Simulation summary

HISS predicts that Mo2Ta [Cmcm, no. 63] has a calculated band gap of 0.0 eV. HSE06 predicts that Y6InBiO2 [Fm-3m] (+1% uniaxial strain along [110]) has a calculated band gap of 0.0 eV. SCAN+rVV10 gives Pd3V [Pm-3m, no. 221] ((111) in-plane biaxial strain of +1.6%) (remark: not the ground state) a net moment of 0.3 μB/atom. B3PW91 gives TiSi2C3 [P3m1, no. 156] (-3% uniaxial strain parallel to [0001]) a calculated band gap of 2.6 eV. WC predicts that AlTi2C [R-3m, no. 166] has a density of states within about 0.2 eV of the Fermi level of 0.381 states/eV per atom and a mean Fermi velocity of 3.879 10⁵ m/s. r2SCAN predicts that MgLaPd2Ge2 [P-3m1] has an energy of formation of -0.8 eV/atom. HSE06 gives InSc2Mg [Fm-3m, no. 225] a calculated band gap of 0.0 eV. MACE-MPA-0+D3(BJ) (machine-learned potential) gives Cs4KCuO2Te [P4/mmm] a shear modulus (Hill average) of 10.55 GPa, a Young's modulus (Hill average) of 27.51 GPa, an elastic constant C11 of 39.24 GPa, an elastic constant C12 of 11.74 GPa, an elastic constant C13 of 14.42 GPa and an elastic constant C33 of 53.43 GPa. r2SCAN predicts that BiSnInAu3 [R3, no. 146] has an energy of formation of 0.0 eV/atom. MS1 predicts that Au3V [Pm-3m, no. 221] has a calculated band gap of 0.0 eV. LDA predicts that CsAgAsCl6 [C2] (remark: doubtful: it includes the strain energy of another functional's geometry) has an energy of formation of -1.0 eV/atom. PET-OMat-S (machine-learned potential) gives Sn2Zn3SiP6 [C2, no. 5] a lowest optical phonon at the zone centre (negative if imaginary) of 80.31 cm⁻¹. HSE06 predicts that GaGe2Bi [I-42d, no. 122] has a calculated band gap of 0.0 eV. PBEsol predicts that InGaPAs [P3m1] has a volume of 24 Å³/atom. r2SCAN+rVV10 predicts that Cu4NiTa [F-43m, no. 216] has an energy of formation of 0.0 eV/atom. r2SCAN+D3(BJ)-ATM predicts that CuAg2C3N3S3 [Cm] (+3.6% biaxial strain in the (001) plane, other dimensions held) has a calculated band gap of 2.3 eV. r2SCAN+D3(BJ)-ATM+SOC gives ordered WGe0.5Si1.5 [P4/nmm, no. 129] an energy of formation of -0.2 eV/atom. r2SCAN+D3(BJ) predicts that ScIn3O6 [R-3, no. 148] (cell parameters taken from Y3ScO6) has a lowest optical phonon at the zone centre (negative if imaginary) of 90.86 cm⁻¹, a mean electronic relative permittivity of 4.565, a long-wavelength refractive index (mean over directions) of 2.136 and a birefringence (extraordinary less ordinary index) of -0.052. PET-OMat-S (machine-learned potential) gives AlZr5 [Cmmm, no. 65] a volume of 22 Å³/atom. HSE06 predicts that Ac4SeS3Cl4 [P-43m, no. 215] has a calculated band gap of 4.5 eV. N12 gives CuKS [Cmcm, no. 63] (remark: doubtful) a hole mass (harmonic mean over directions) of 1.312 m_e. PET-OMat-S (machine-learned potential) predicts that Sn2HgMgAs4 [I-4, no. 82] has a bulk modulus of 45 GPa. LDA gives RbPBr6 [C2/m, no. 12] ((001) in-plane biaxial strain of +1.5%) a lowest optical phonon at the zone centre (negative if imaginary) of 14.59 cm⁻¹. PBEsol gives Nb2BP [P63/mmc] a lowest optical phonon at the zone centre (negative if imaginary) of 136.5 cm⁻¹, a resistivity from phonons at 300 K (in the basal plane) of 31.27 μΩ cm, a resistivity from phonons at 300 K (along c) of 12.74 μΩ cm, an electron-phonon coupling constant λ of 0.287 and an electrons' mean free path at 300 K of 10.26 nm.